Calculated properties

* rhombohedral MoS2, Ru substitutional on Mo: DD-RSH-CAM photoluminescence linewidth at 300 K for recombination of a conduction-band electron with the defect in charge state +1 0.25 eV
* Mg3CdTe4 (space group P-43m, #215), Ta interstitial defect, chemically ordered alloy: DD-RSH-CAM (remark: a lower state may be missing; this method missed its lab check on levels) emission linewidth at 300 K for hole capture by the +1 charge state 0.35 eV
* Si2CN4 (space group Aea2, #41), Be substitutional on C: DD-RSH-CAM photoluminescence linewidth at 300 K for recombination of a conduction-band electron with the defect in charge state 0 0.66 eV
* InAlP2 (space group P-4m2, #115), Pd substitutional on In: HSE06 hybrid DFT photoluminescence linewidth at 300 K for recombination of a conduction-band electron with the defect in charge state 0 0.25 eV
* Pb2ZrTiO6 (space group R3m, #160), Fe interstitial defect: DD-RSH-CAM (remark: a lower state may be missing; this method missed its lab check on levels) emission linewidth at 300 K for hole capture by the +2 charge state 0.61 eV
* zinc-blende ZnS (space group F-43m, #216), P substitutional on S: HSE06 hybrid DFT (remark: not checked against measurements) photoluminescence linewidth at 300 K for recombination of a conduction-band electron with the defect in charge state 0 0.39 eV
* zinc-blende BAs, Rh substitutional on B: DD-RSH-CAM photoluminescence linewidth at 300 K for recombination of a conduction-band electron with the defect in charge state +1 0.36 eV
* CuAu-ordered GaAlAs2 (space group P-4m2, #115), Au substitutional on Ga, chemically ordered alloy: DD-RSH-CAM emission linewidth at 300 K for hole capture by the -2 charge state 0.20 eV
* rutile GeO2 (space group P42/mnm), Er on Ge's site: HSE06 hybrid DFT (remark: not checked against measurements) photoluminescence linewidth at 300 K for recombination of a conduction-band electron with the defect in charge state 0 0.72 eV
* InAl3P4 (space group P-43m), interstitial Mo, an ordered alloy: DD-RSH-CAM (remark: a lower state may be missing; this method missed its lab check on levels) emission linewidth at 300 K for hole capture by the 0 charge state 0.25 eV
* InAl3As4 (space group P-43m), interstitial Ta, an ordered alloy: DD-RSH-CAM (remark: a lower state may be missing; this method missed its lab check on levels) emission linewidth at 300 K for hole capture by the +1 charge state 0.23 eV
* Zn4SeS3 (space group P-43m), Cr on Zn's site, an ordered alloy: HSE06 hybrid DFT (remark: this method missed its lab check on levels) photoluminescence linewidth at 300 K for recombination of a conduction-band electron with the defect in charge state +1 0.38 eV
* GaAl7N8 (space group Cm, #8), Ba substitutional on Al, ordered compound, not a random alloy, Wyckoff site 2a, 4 × N at d_avg = 1.90 Å: HSE06 hybrid DFT (remark: a lower state may be missing; not checked against measurements) photoluminescence linewidth at 300 K for recombination of a conduction-band electron with the defect in charge state 0 0.58 eV